monoclinic HfO2 (P21/c), Ba on Hf's site next to interstitial Cu, charge 0, spin 1/2, about C1 symmetry, nucleus: O with 1 Cu at 1.90 Å, 2 Hf at 2.02 to 2.13 Å and 1 Ba at 2.46 Å, 1.9 Å from the atom with the most spin | HSE | net p spin on the atom (in its PAW sphere): 0.073 electrons